{"formula": "TlCu3Ti2S5", "sg": "Cmcm, #63", "xc": "r2SCAN meta-GGA", "calculated VBM–CBM gap [eV]": 0.43}